First-principles data

[DFT (r2SCAN)] amorphous InGaZnO4 with a low mass density of 5.24 g cm⁻³, O atom (neighbours Zn at 1.90 Å (which has 4 O), In at 2.04 Å (4 O), In at 2.15 Å (5 O); 2.36 Å from the defect) at an O vacancy holding one H (charge 0; as H on metal; the missing O was bonded to 2 In and 1 Zn; nearest metals In at 1.8 Å, In at 1.9 Å, Zn at 2.2 Å, Zn at 2.5 Å and In at 3.5 Å) (remark: not checked against measurements; a learned potential made the glass; this form is never the stable one in HSE06): isotropic ¹⁷O hyperfine coupling = -41.1 MHz, principal ¹⁷O hyperfine value (smallest in size) = -25.1 MHz, principal ¹⁷O hyperfine value (middle in size) = -25.3 MHz, principal ¹⁷O hyperfine value (largest in size) = -72.8 MHz